an extra B atom in amorphous Ti60Ni40, in one cell, at the highest saddle of the easiest endless path, with nearby atoms Ni 1.90, Ni 1.92, Ti 2.19, Ti 2.31, Ti 2.40, Ti 2.41 Å away, without zero-point energy
functional: PBEsol on rescaled r²SCAN geometries
remark: not checked against measurements; a site's energy may be too low, if the glass itself settled; a most stable site has a host atom moved to another place, and a lower one may have been missed; a learned potential made the glass
activation energy of diffusion: 1.65 eV